Simulation summary

(111) face of bare iridium, ordered monolayer of the phosphonic acid C12H24F3O3P (R-PO(OH)2 → RPO3H* + ½ H2, R = 12,12,12-trifluorododecyl), molecular coverage 4.49 nm⁻², 2 per periodic cell | optB88-vdW on rev-vdW-DF2 geometries (remark: not checked against measurements; noisy by about 0.05 eV) | substrate work function before coating: 5.77 eV
bare Al(111), ordered monolayer of the amine C6H7N (R-NH2 → RNH2*, R = phenyl), 3.63 molecules per nm², 1 per cell | r2SCAN+rVV10 on rev-vdW-DF2 geometries (remark: not checked against measurements) | substrate work function before coating: 4.17 eV